Simulation summary

Task: estimate the r2SCAN result for MoSe2S2 (R-3, rhombohedral).
Answer: magnetic moment 0.00 μB/atom

Task: estimate the r2SCAN result for Mg2NiH4 (P-42_1c, tetragonal).
Answer: magnetic moment 0.00 μB/atom

Task: estimate the r2SCAN+rVV10 result for NaVO3·H2O (P1, triclinic).
Answer: magnetic moment 0.00 μB/atom

Task: estimate the r2SCAN result for Li2CaSi2 (I4/mmm).
Answer: magnetic moment 0.00 μB/atom

Task: estimate the PBEsol result for CsCl-type ScAl.
Answer: magnetic moment 0.00 μB/atom

Q: What does r2SCAN give for MoCuBeB2 (I-4m2, tetragonal)?
A: The magnetic moment is 0.00 μB/atom.

Task: estimate the r2SCAN result for VW2AlC2 (P63/mmc).
Answer: magnetic moment 0.00 μB/atom

Task: estimate the r2SCAN result for MgF2 (Pbcn).
Answer: magnetic moment 0.00 μB/atom

Task: estimate the PBEsol result for BaYTe2 (P63/mmc).
Answer: magnetic moment 0.00 μB/atom

Q: What does r2SCAN give for TaIn3 (I4/mmm, tetragonal)?
A: The magnetic moment is 0.00 μB/atom.

Q: What does PBEsol give for PdTe5 (P4/mmm, tetragonal)?
A: The magnetic moment is 0.00 μB/atom.

Q: What does r2SCANh give for PtSnS (Pmn21)?
A: The magnetic moment is 0.00 μB/atom.

Task: estimate the r2SCAN result for MgCrO4 (Cmcm, orthorhombic).
Answer: magnetic moment 0.00 μB/atom

Task: estimate the HSE06 result for alpha-Si3N4 (P31c).
Answer: magnetic moment 0.00 μB/atom

Q: What does r2SCAN give for VH2BO5 (Cc, monoclinic)?
A: The magnetic moment is 0.00 μB/atom.

Q: What does r2SCAN give for KAlGeO4 (I-4, tetragonal)?
A: The magnetic moment is 0.00 μB/atom.

Q: What does r2SCAN+rVV10 give for NaZrHO2 (P4mm, tetragonal)?
A: The magnetic moment is 0.00 μB/atom.

Task: estimate the r2SCAN result for Li3PdO2F (Pmmm, orthorhombic).
Answer: magnetic moment 0.00 μB/atom

Q: What does r2SCAN give for Na3PdC2 (P-31m, trigonal)?
A: The magnetic moment is 0.00 μB/atom.

Task: estimate the PBEsol result for RaSr2Ca (P4/mmm, tetragonal).
Answer: magnetic moment 0.00 μB/atom

Task: estimate the r2SCAN result for Al2C (Fm-3m, cubic).
Answer: magnetic moment 0.00 μB/atom

Task: estimate the r2SCAN result for La3CuSnO7 (P6_3, hexagonal).
Answer: magnetic moment 0.00 μB/atom

Task: estimate the r2SCAN result for LiThCuP2 (P3m1, trigonal).
Answer: magnetic moment 0.00 μB/atom

Task: estimate the r2SCAN+rVV10 result for K3Pt2Tl3 (P-62m, hexagonal).
Answer: magnetic moment 0.00 μB/atom

Q: What does r2SCAN give for LiYRh4 (F-43m, cubic) (remark: the magnetic order is undecided)?
A: The magnetic moment is 0.08 μB/atom.

Task: estimate the r2SCAN result for Na2Au (P6/mmm).
Answer: magnetic moment 0.00 μB/atom

Task: estimate the r2SCAN+rVV10 result for Rb2Zn3Te4 (C222).
Answer: magnetic moment 0.00 μB/atom

Task: estimate the PBEsol result for TlTe2 (P-3m1, trigonal).
Answer: magnetic moment 0.00 μB/atom

Q: What does r2SCAN give for ThVN3 (Ima2)?
A: The magnetic moment is 0.00 μB/atom.

Q: What does r2SCAN+rVV10 give for KHgCl (P4/nmm)?
A: The magnetic moment is 0.00 μB/atom.

Q: What does r2SCAN+rVV10 give for Li2AgBiBr6 (C2, monoclinic)?
A: The magnetic moment is 0.00 μB/atom.

Q: What does HSE06 give for MgBe2P2 (P-3m1, trigonal)?
A: The magnetic moment is 0.00 μB/atom.